First-principles data

formula & symmetry & case & functional & remark & result \\
\hline
tungsten selenide (WSe$_{2}$) & - & free-standing 2D crystal, using the WS$_{2}$ cell parameters & GLLB-SC & - & calculated energy band gap 2.12 eV \\
titanium palladium ruthenium silicide (Ti$_{2}$PdRuSi$_{4}$) & Pm, No. 6 & P = 3 GPa & PBE & - & D(E) averaged from about 0.2 eV below to about 0.2 eV above E$_{F}$ 0.646 states/eV per atom \\
VS2 & - & sheet & vdW-DF & - & spin polarization ratio near the Fermi energy 43.78 % \\
titanium molybdenum nickel silicide (TiMo$_{2}$NiSi$_{4}$) & Pm, No. 6 & - & SevenNet-0 (machine-learned potential) & doubtful: it relaxed to a cell whose proportions differ from the given one's by over 8% & lowest ω$_{opt}$(Γ) (< 0 if imaginary) 92.70 cm^-1 \\